r2SCAN meta-GGA predicts that the ThCoGe<sub>2</sub> (131) surface (#63) has a r2SCAN E<sub>ads</sub>(CH<sub>4</sub>, molecular) of -0.24 eV.
r2SCAN meta-GGA gives the (100) surface of YCuPb (F-43m) a r2SCAN E<sub>ads</sub>(CH<sub>4</sub>, molecular) of -0.15 eV.